DFT results

monoclinic HfO2 (P21/c, no. 14), substitutional S on the O site (S_O), charge +3, spin 1/2, on the O site with 3 Hf at a mean 2.08 Å, about C1 symmetry, nucleus: Hf with 6 O at 2.01 to 2.29 Å and 1 S at 2.49 Å, 2.49 Å from the atom with the most spin by HSE06 hybrid DFT (remark: this charge is never the stable one; the isotropic part lacks core polarization) => A_iso(¹⁷⁷Hf) -9.06 MHz, ¹⁷⁷Hf anisotropic hyperfine parameter b (A∥ = a + 2b) -0.91 MHz